DFT results

formula & space group & method & result \\
\hline
Bi$_2$Mg$_2$Ba & P$\bar{3}$m1, no. 164 & r²SCAN+rVV10 & ⟨q$_{Bader}$⟩(Ba) 1.30 e; ⟨q$_{Bader}$⟩(Mg) 1.51 e; ⟨q$_{Bader}$⟩(Bi) -2.16 e \\
NaCuZrS3 & Cmcm & DFT-r2SCAN & ⟨q$_{Bader}$⟩(Na) 0.89 e; ⟨q$_{Bader}$⟩(Cu) 0.43 e; ⟨q$_{Bader}$⟩(Zr) 2.16 e; ⟨q$_{Bader}$⟩(S) -1.16 e \\
Co$_3$NbP$_4$O$_{16}$ & Pm, no. 6 & r²SCAN+U & ⟨q$_{Bader}$⟩(Co) 1.62 e; ⟨q$_{Bader}$⟩(Nb) 2.91 e; ⟨q$_{Bader}$⟩(P) 3.87 e; ⟨q$_{Bader}$⟩(O) -1.45 e \\
Zn$_4$Mg$_3$Sr$_2$ & Cmce, no. 64 & DFT-r2SCAN & ⟨q$_{Bader}$⟩(Sr) 1.26 e; ⟨q$_{Bader}$⟩(Mg) 1.19 e; ⟨q$_{Bader}$⟩(Zn) -1.52 e \\